## Ca2PF [Pmmn]
r2SCAN, averaged at 300 K results
mean hole mass: 0.46 mₑ

## Gd2OsO7 [Cmcm]
r2SCAN, averaged at 300 K results
mean hole mass: 1.60 mₑ

## LiMnP [Fddd]
r2SCAN+rVV10, averaged at 300 K results
mean hole mass: 1.16 mₑ